DFT results

formula  symmetry  case  theory  result
Cu2In2S3Se  C2  +1% uniaxial strain along [010], other dimensions held  r2SCAN  elastic strain energy 0.624 meV atom⁻¹; stress along the uniaxial loading direction (positive for tension) 0.899 GPa
TiPtS4  P2/m  -  PBE+D3(BJ)  volume 18.2 A^3/atom